Calculated properties

compound	symmetry	system	method	remark	result
SnS	P4/nmm	(110) surface, 8.8 Å film	LDA	doubtful: it includes the strain energy of another functional's geometry	surface energy σ 0.35 J/m²
Mo<sub>3</sub>TiS<sub>6</sub>Se<sub>2</sub>	Pm, monoclinic	neutral Ti antisite on the Mo site (site 3 of 3), 24-atom cell	r2SCAN+rVV10	-	density of states N(E) averaged over approximately E<sub>F</sub> ± 0.4 eV 0.519 states/eV per atom
WCr<sub>2</sub>MnO<sub>8</sub>	Cmmm, orthorhombic	-	r2SCAN-L	-	density of states N(E) averaged over approximately E<sub>F</sub> ± 0.4 eV 0.288 states/eV per atom; spin polarization near the Fermi level 79.83 %; largest atomic spin magnetic moment 3.017 μB
TiHf<sub>2</sub>SiGe	Pmc2<sub>1</sub>, orthorhombic	-	HSE06	-	volume 17.5 Å³ per atom